DFT results

* InCo₂Zr₂ (space group #127): Meep, on r2SCAN wire-grid polarisation extinction ratio for 365 nm light 31.4 dB, WGP transmission T (λ = 365 nm) 67 %
* BaY4Si5O17 (space group P21/m): r2SCAN rigidity modulus 53 GPa, E 139 GPa
* CrB-type VB: r2SCAN intrinsic (phonon-limited) resistivity along the easy transport direction at 300 K 8.86 uOhm cm
* BaPd2S4 (space group P21/m): HSE06 volume 22.5 A^3/atom